Crystal; Symmetry; System; Theory; Result
triclinic NbS3; -; sulfur-site chlorine (Cl(S)), site 2i at 0.04 0.13 0.84; HSE; "transition level above valence band (+1/-1) 0.46 eV; transition level below conduction band (+1/-1) 0.63 eV"
tetragonal Mg2SnSiAs4; I-4; vacant arsenic site (Va(As)); r2SCAN+rVV10 with HSE06 band edges; "transition level above valence band (+1/0) 0.79 eV; transition level below conduction band (+1/0) 1.10 eV; transition level above valence band (0/-1) 1.04 eV; transition level below conduction band (0/-1) 0.85 eV"